First-principles data

Task: estimate the r²SCAN+rVV10 result for HfZrTiTe3S3 (P1) (remark: doubtful: it includes the strain energy of another functional's geometry).
Answer: energy of mixing from HfZrTiS6 and HfZrTiTe6 in the R3 structure 14.15 meV/atom